At the r2SCAN+rVV10 level, C12H8B2Br2O2 (space group No. 14) shows a K/G of 2.44, a speed of longitudinal sound waves of 3.22 km s⁻¹, a vt of 1.66 km s⁻¹, a Debye sound velocity vD of 1.85 km s⁻¹, a Debye temperature of 249 K and a κph,min of 0.74 W/(m K).
At the DFT (r2SCAN) level, Ga4Ir3PdSr2 (space group No. 115) (remark: metallic, and in good metals electrons carry most of the heat) shows a K/G of 3.23, a speed of longitudinal sound waves of 4.09 km s⁻¹, a vt of 1.91 km s⁻¹, a Debye sound velocity vD of 2.15 km s⁻¹, a Debye temperature of 240 K and a κph,min of 0.62 W/(m K).
At the DFT (r2SCAN) level, Ag5Cl5Hg4P8 (space group No. 12) shows a K/G of 2.77, a speed of longitudinal sound waves of 3.80 km s⁻¹, a vt of 1.88 km s⁻¹, a Debye sound velocity vD of 2.11 km s⁻¹, a Debye temperature of 223 K and a κph,min of 0.53 W/(m K).
According to r2SCAN+rVV10, C2H8Cl2CuN4 (space group No. 15) has a K/G of 2.37, a speed of longitudinal sound waves of 3.57 km s⁻¹, a vt of 1.86 km s⁻¹, a Debye sound velocity vD of 2.08 km s⁻¹, a Debye temperature of 279 K and a κph,min of 0.82 W/(m K).
At the DFT (r2SCAN) level, Ca2Ni3IrGe4 (space group P-4m2) (remark: metallic, and in good metals electrons carry most of the heat) shows a K/G of 2.04, a speed of longitudinal sound waves of 5.09 km s⁻¹, a vt of 2.77 km s⁻¹, a Debye sound velocity vD of 3.09 km s⁻¹, a Debye temperature of 362 K and a κph,min of 0.92 W/(m K).
According to DFT (r2SCAN), AlIn2Mg9 (space group No. 123) (remark: metallic, and in good metals electrons carry most of the heat) has a K/G of 1.89, a speed of longitudinal sound waves of 5.08 km s⁻¹, a vt of 2.83 km s⁻¹, a Debye sound velocity vD of 3.15 km s⁻¹, a Debye temperature of 336 K and a κph,min of 0.77 W/(m K).
According to DFT (r2SCAN), Co7Mg4P6 (space group No. 229) (remark: metallic, and in good metals electrons carry most of the heat) has a K/G of 1.42, a speed of longitudinal sound waves of 7.49 km s⁻¹, a vt of 4.52 km s⁻¹, a Debye sound velocity vD of 4.99 km s⁻¹, a Debye temperature of 649 K and a κph,min of 1.8 W/(m K).
According to r2SCAN+U+rVV10, nickel bromide (space group No. 166) has a K/G of 1.72, a speed of longitudinal sound waves of 3.12 km s⁻¹, a vt of 1.79 km s⁻¹, a Debye sound velocity vD of 1.99 km s⁻¹, a Debye temperature of 206 K and a κph,min of 0.45 W/(m K).
At the DFT (r2SCAN) level, Ca3Pd4Sb4 (space group No. 71) (remark: metallic, and in good metals electrons carry most of the heat) shows a K/G of 2.18, a speed of longitudinal sound waves of 4.37 km s⁻¹, a vt of 2.33 km s⁻¹, a Debye sound velocity vD of 2.60 km s⁻¹, a Debye temperature of 276 K and a κph,min of 0.64 W/(m K).
According to r2SCAN+U, Co3F8Ni (space group No. 1) has a K/G of 4.39, a speed of longitudinal sound waves of 5.27 km s⁻¹, a vt of 2.20 km s⁻¹, a Debye sound velocity vD of 2.49 km s⁻¹, a Debye temperature of 311 K and a κph,min of 0.95 W/(m K).
According to DFT (r2SCAN), B3Ba5CNO9 (space group No. 20) has a K/G of 2.97, a speed of longitudinal sound waves of 4.49 km s⁻¹, a vt of 2.17 km s⁻¹, a Debye sound velocity vD of 2.43 km s⁻¹, a Debye temperature of 286 K and a κph,min of 0.76 W/(m K).
At the DFT (r2SCAN) level, thallium tetrafluoroborate (space group No. 62) shows a K/G of 3.80, a speed of longitudinal sound waves of 2.38 km s⁻¹, a vt of 1.05 km s⁻¹, a Debye sound velocity vD of 1.18 km s⁻¹, a Debye temperature of 142 K and a κph,min of 0.40 W/(m K).